First-principles data

r²SCAN with HSE06 band edges predicts that a bismuth substitutional on phosphorus in tetragonal InAlP2 (space group P-4m2) (with the pure elements as reservoirs) (remark: not checked against measurements) has a formation energy with Fermi level in mid gap of 1.77 eV and a most stable charge with Fermi level in mid gap of 0.00 e. r²SCAN with HSE06 band edges predicts that iron at an interstitial site in zincblende zinc monosulfide (space group F-43m) (with the pure elements as reservoirs) (remark: a lower state may be missing; not checked against measurements) has a formation energy with Fermi level in mid gap of 2.52 eV and a most stable charge with Fermi level in mid gap of 1 e. r²SCAN+rVV10 with HSE06 band edges predicts that Bi on Sb's site in zinc-blende GaSb (space group F-43m) (with the pure elements as reservoirs) (remark: an unsure finite-size correction; not checked against measurements) has a formation energy with Fermi level in mid gap of 0.47 eV and a most stable charge with Fermi level in mid gap of 0.00 e. DFT-HSE06 gives a gold substitutional on lanthanum in rhombohedral lanthanum aluminium oxide (with the pure elements as reservoirs) (remark: a hybrid suits this metal reservoir poorly; not checked against measurements) a formation energy with Fermi level in mid gap of 9.86 eV, a most stable charge with Fermi level in mid gap of -2 e, a formation energy with Fermi level at valence band top (charge -2) of 15.34 eV, a formation energy with Fermi level at valence band top (charge -3) of 20.37 eV and a formation energy with Fermi level at valence band top (charge -4) of 25.68 eV.